Calculated properties

With r2SCAN meta-GGA, we obtain for Ta2NbZn (P4/mmm) a D(EF) with spin-orbit interaction of 0.80 per eV per atom and a SOC-corrected cohesive energy of 5.72 eV/atom.